With r2SCAN, we obtain for tetragonal PdPt3Ni4Ge2Ti2 (I4mm) a crystallographic density Dx of 11.55 g/cm^3, an average nearest-neighbor distance ⟨dNN⟩ of 2.450 Å, a length of lattice vector a of 5.171 Å, a c-axis lattice parameter of 12.56 Å, a mean interatomic distance between palladium and its 13 nearest neighbouring atoms of 2.868 Å and a mean interatomic distance between platinum and its 13 nearest neighbouring atoms of 2.876 Å. Calculations on monoclinic W3SiGe5 (C2) with r2SCAN yield a crystallographic density Dx of 11.77 g/cm^3, an average nearest-neighbor distance ⟨dNN⟩ of 2.616 Å, a length of lattice vector a of 4.763 Å, a unit-cell parameter b of 8.274 Å, a c-axis lattice parameter of 6.753 Å and an angle between the a and c axes of the conventional cell of 90.26 degrees. With r2SCAN, we obtain for triclinic Ga4Al2AsP5 (P1) a crystallographic density Dx of 3.759 g/cm^3, an average nearest-neighbor distance ⟨dNN⟩ of 2.368 Å, a length of lattice vector a of 6.705 Å, a unit-cell parameter b of 6.706 Å, a c-axis lattice parameter of 7.464 Å and a mean interatomic distance between gallium and its 4 nearest neighbouring atoms of 2.379 Å. Calculations on Hf3ZrCo4Ni4Zn4 (P-43m) with r2SCAN yield a crystallographic density Dx of 10.50 g/cm^3, an average nearest-neighbor distance ⟨dNN⟩ of 2.588 Å, a length of lattice vector a of 5.990 Å, a mean interatomic distance between zirconium and its 8 nearest neighbouring atoms of 2.606 Å and a mean interatomic distance between hafnium and its 8 nearest neighbouring atoms of 2.590 Å. Calculations on Zn2SnGeAs4 (I-4) with PBEsol yield a crystallographic density Dx of 5.434 g/cm^3, an average nearest-neighbor distance ⟨dNN⟩ of 2.464 Å, a length of lattice vector a of 5.753 Å, a c-axis lattice parameter of 11.48 Å, a mean interatomic distance between tin and its 4 nearest neighbouring atoms of 2.614 Å and a mean interatomic distance between germanium and its 4 nearest neighbouring atoms of 2.456 Å. With r2SCAN, we obtain for tetragonal Al8Ru3Co3Pt2 (I4/mmm) a crystallographic density Dx of 8.825 g/cm^3, an average nearest-neighbor distance ⟨dNN⟩ of 2.516 Å, a length of lattice vector a of 4.178 Å, a c-axis lattice parameter of 23.42 Å, a mean interatomic distance between cobalt and its 8 nearest neighbouring atoms of 2.523 Å and a mean interatomic distance between ruthenium and its 8 nearest neighbouring atoms of 2.523 Å. Calculations on monoclinic ordered In0.5Ga0.5Al4N2P3 (Cm) with PBEsol yield a crystallographic density Dx of 3.194 g/cm^3, an average nearest-neighbor distance ⟨dNN⟩ of 2.095 Å, a length of lattice vector a of 29.81 Å, a unit-cell parameter b of 3.599 Å, a c-axis lattice parameter of 6.239 Å and an angle between the a and c axes of the conventional cell of 93.98 degrees. Calculations on Pd4Ni4Pt (I4/mmm) with PBEsol yield a crystallographic density Dx of 12.21 g/cm^3, an average nearest-neighbor distance ⟨dNN⟩ of 2.596 Å, a length of lattice vector a of 7.984 Å, a c-axis lattice parameter of 3.650 Å, a mean interatomic distance between nickel and its 12 nearest neighbouring atoms of 2.626 Å and a mean interatomic distance between platinum and its 12 nearest neighbouring atoms of 2.613 Å. With r2SCAN, we obtain for tetragonal ZnCs2Cl5 (P4/mmm) a crystallographic density Dx of 3.260 g/cm^3, an average nearest-neighbor distance ⟨dNN⟩ of 2.689 Å, a length of lattice vector a of 7.044 Å, a c-axis lattice parameter of 5.220 Å and a mean nearest-neighbour (NN) separation for chlorine of 2.419 Å. With r2SCAN, we obtain for Ir3TeS (R3) a crystallographic density Dx of 13.64 g/cm^3, an average nearest-neighbor distance ⟨dNN⟩ of 2.433 Å, a mean interatomic distance between tellurium and its 6 nearest neighbouring atoms of 2.631 Å and a mean interatomic distance between sulfur and its 6 nearest neighbouring atoms of 2.430 Å. With HSE06, we obtain for tetragonal MgRbCsI4 (I4mm) a crystallographic density Dx of 3.892 g/cm^3, an average nearest-neighbor distance ⟨dNN⟩ of 3.171 Å, a length of lattice vector a of 5.863 Å, a c-axis lattice parameter of 18.62 Å, a mean interatomic distance between cesium and its 9 nearest neighbouring atoms of 4.031 Å and a mean interatomic distance between rubidium and its 9 nearest neighbouring atoms of 3.993 Å. With PBEsol, we obtain for orthorhombic Pb2Co3Ir3Mn3Si (Imm2) a crystallographic density Dx of 13.43 g/cm^3, an average nearest-neighbor distance ⟨dNN⟩ of 2.519 Å, a length of lattice vector a of 4.229 Å, a unit-cell parameter b of 12.76 Å, a c-axis lattice parameter of 6.240 Å and a mean interatomic distance between lead and its 8 nearest neighbouring atoms of 2.720 Å. With r2SCAN, we obtain for tetragonal ZnMg2CaN (P4/mmm) a crystallographic density Dx of 3.119 g/cm^3, an average nearest-neighbor distance ⟨dNN⟩ of 2.384 Å, a length of lattice vector a of 4.310 Å, a c-axis lattice parameter of 4.818 Å, a mean interatomic distance between calcium and its 2 nearest neighbouring atoms of 2.409 Å and a mean interatomic distance between magnesium and its 2 nearest neighbouring atoms of 2.155 Å. With r2SCAN, we obtain for orthorhombic ordered Mg0.5Cd0.5CuO2 (Cmmm) a crystallographic density Dx of 6.675 g/cm^3, an average nearest-neighbor distance ⟨dNN⟩ of 2.114 Å, a length of lattice vector a of 6.189 Å, a unit-cell parameter b of 8.631 Å, a c-axis lattice parameter of 3.053 Å and a mean interatomic distance between cadmium and its 6 nearest neighbouring atoms of 2.269 Å. Calculations on orthorhombic SnMoSe4 (Pmmn) with r²SCAN+rVV10 yield a crystallographic density Dx of 6.191 g/cm^3, an average nearest-neighbor distance ⟨dNN⟩ of 2.582 Å, a length of lattice vector a of 3.479 Å, a unit-cell parameter b of 12.46 Å, a c-axis lattice parameter of 6.567 Å and a mean interatomic distance between selenium and its 2 nearest neighbouring atoms of 2.605 Å. Calculations on monoclinic ordered Rb0.5K0.5InSbH (Pm) with HSE06 yield a crystallographic density Dx of 4.126 g/cm^3, an average nearest-neighbor distance ⟨dNN⟩ of 2.340 Å, a mean interatomic distance between potassium and its 3 nearest neighbouring atoms of 2.839 Å and a mean interatomic distance between rubidium and its 3 nearest neighbouring atoms of 2.925 Å. With HSE06, we obtain for Mg2Cd2ZnS3Se2 (Cm) a crystallographic density Dx of 4.019 g/cm^3, an average nearest-neighbor distance ⟨dNN⟩ of 2.458 Å, a length of lattice vector a of 13.65 Å, a unit-cell parameter b of 4.098 Å, a c-axis lattice parameter of 10.09 Å and an angle between the a and c axes of the conventional cell of 119.8 degrees. With r2SCAN, we obtain for orthorhombic ordered Zn0.5Hg0.5S0.25Se0.25Te0.5 (Pmm2) a crystallographic density Dx of 6.672 g/cm^3, an average nearest-neighbor distance ⟨dNN⟩ of 2.549 Å, a mean interatomic distance between zinc and its 4 nearest neighbouring atoms of 2.544 Å and a mean interatomic distance between mercury and its 4 nearest neighbouring atoms of 2.724 Å. With r2SCAN, we obtain for orthorhombic Sn2Ga3IrScY2 (Amm2) a crystallographic density Dx of 7.556 g/cm^3, an average nearest-neighbor distance ⟨dNN⟩ of 2.747 Å, a length of lattice vector a of 4.250 Å, a unit-cell parameter b of 12.20 Å, a c-axis lattice parameter of 7.302 Å and a mean interatomic distance between tin and its 9 nearest neighbouring atoms of 3.009 Å. With r²SCAN+rVV10, we obtain for rhombohedral ordered Sn1.5Ge0.5O3 (R3) a crystallographic density Dx of 5.451 g/cm^3, an average nearest-neighbor distance ⟨dNN⟩ of 2.029 Å, a length of lattice vector a of 5.275 Å, a c-axis lattice parameter of 19.90 Å, a mean interatomic distance between tin and its 3 nearest neighbouring atoms of 2.088 Å and a mean interatomic distance between germanium and its 3 nearest neighbouring atoms of 1.968 Å. With r²SCAN+rVV10, we obtain for triclinic CdPb2O2BrCl (P-1) a crystallographic density Dx of 7.209 g/cm^3, an average nearest-neighbor distance ⟨dNN⟩ of 2.378 Å, a length of lattice vector a of 6.459 Å, a unit-cell parameter b of 7.076 Å, a c-axis lattice parameter of 7.683 Å and a mean interatomic distance between chlorine and its 2 nearest neighbouring atoms of 2.726 Å. Calculations on monoclinic Co2FeCr (C2/m) with PBEsol yield a crystallographic density Dx of 9.191 g/cm^3, an average nearest-neighbor distance ⟨dNN⟩ of 2.392 Å, a length of lattice vector a of 7.836 Å, a unit-cell parameter b of 4.860 Å, a c-axis lattice parameter of 5.792 Å and an angle between the a and c axes of the conventional cell of 132.3 degrees. With r2SCAN, we obtain for Zr3HfTi2GeSi2 (Amm2) a crystallographic density Dx of 6.805 g/cm^3, an average nearest-neighbor distance ⟨dNN⟩ of 2.694 Å, a length of lattice vector a of 3.718 Å, a unit-cell parameter b of 12.34 Å, a c-axis lattice parameter of 7.197 Å and a mean interatomic distance between titanium and its 12 nearest neighbouring atoms of 2.963 Å. Calculations on monoclinic Pb3Si3C4Ge2 (Cm) with r2SCAN yield a crystallographic density Dx of 7.039 g/cm^3, an average nearest-neighbor distance ⟨dNN⟩ of 2.076 Å, a length of lattice vector a of 6.432 Å, a unit-cell parameter b of 10.19 Å, a c-axis lattice parameter of 6.688 Å and an angle between the a and c axes of the conventional cell of 104.5 degrees. Calculations on Ta2Ti3Ru7 (P3m1) with r2SCAN yield a crystallographic density Dx of 10.93 g/cm^3, an average nearest-neighbor distance ⟨dNN⟩ of 2.610 Å, a length of lattice vector a of 5.166 Å, a c-axis lattice parameter of 7.976 Å, a mean interatomic distance between titanium and its 6 nearest neighbouring atoms of 2.769 Å and a mean interatomic distance between tantalum and its 6 nearest neighbouring atoms of 2.916 Å. Calculations on monoclinic Ga2Au4Ag4Sb (C2/m) with PBEsol yield a crystallographic density Dx of 12.81 g/cm^3, an average nearest-neighbor distance ⟨dNN⟩ of 2.766 Å, a length of lattice vector a of 14.55 Å, a unit-cell parameter b of 4.030 Å, a c-axis lattice parameter of 6.763 Å and an angle between the a and c axes of the conventional cell of 104.5 degrees. Calculations on orthorhombic Sn3RuFe2 (Imma) with PBEsol yield a crystallographic density Dx of 8.757 g/cm^3, an average nearest-neighbor distance ⟨dNN⟩ of 2.598 Å, a length of lattice vector a of 8.773 Å, a unit-cell parameter b of 9.176 Å, a c-axis lattice parameter of 5.361 Å and a mean interatomic distance between iron and its 10 nearest neighbouring atoms of 2.665 Å. Calculations on tetragonal NiMoNb3Ti (I4/mmm) with r2SCAN yield a crystallographic density Dx of 8.265 g/cm^3, an average nearest-neighbor distance ⟨dNN⟩ of 2.727 Å, a length of lattice vector a of 4.522 Å, a c-axis lattice parameter of 18.91 Å, a mean interatomic distance between titanium and its 14 nearest neighbouring atoms of 2.928 Å and a mean interatomic distance between niobium and its 14 nearest neighbouring atoms of 2.950 Å. With r2SCAN, we obtain for monoclinic AuPt3La4Ge8 (Cm) a crystallographic density Dx of 9.282 g/cm^3, an average nearest-neighbor distance ⟨dNN⟩ of 2.691 Å, a length of lattice vector a of 8.902 Å, a unit-cell parameter b of 8.891 Å, a c-axis lattice parameter of 8.955 Å and an angle between the a and c axes of the conventional cell of 104.4 degrees. Calculations on MgCdZn4O6 (Cmmm) with r2SCAN yield a crystallographic density Dx of 6.587 g/cm^3, an average nearest-neighbor distance ⟨dNN⟩ of 2.102 Å, a length of lattice vector a of 4.399 Å, a unit-cell parameter b of 12.94 Å, a c-axis lattice parameter of 4.378 Å and a mean interatomic distance between magnesium and its 6 nearest neighbouring atoms of 2.165 Å. Calculations on orthorhombic ordered Cu2Zn0.5Cd0.5GeSe4 (Amm2) with r2SCAN yield a crystallographic density Dx of 5.587 g/cm^3, an average nearest-neighbor distance ⟨dNN⟩ of 2.418 Å, a length of lattice vector a of 8.034 Å, a unit-cell parameter b of 8.024 Å, a c-axis lattice parameter of 11.15 Å and a mean interatomic distance between zinc and its 4 nearest neighbouring atoms of 2.503 Å. Calculations on orthorhombic ordered Hf0.75Ti0.25O2 (Immm) with HSE06 yield a crystallographic density Dx of 8.203 g/cm^3, an average nearest-neighbor distance ⟨dNN⟩ of 2.011 Å, a length of lattice vector a of 6.314 Å, a unit-cell parameter b of 6.750 Å, a c-axis lattice parameter of 6.757 Å and a mean interatomic distance between titanium and its 6 nearest neighbouring atoms of 1.982 Å.